First-principles data

- elemental silicon (#227), Ni on an interstitial site at the 90° Lomer dislocation, Burgers vector 1/2⟨110⟩, line along ⟨110⟩, glide plane (001), core structure: 5/7 ring, one defect per 15.4 Å of line: HSE06 on r2SCAN geometries (remark: the same calculation in r2SCAN missed its lab check; the crystal between the cell's cores is strongly sheared) segregation energy to the dislocation for charge state 0, sign chosen so that positive means attraction 0.42 eV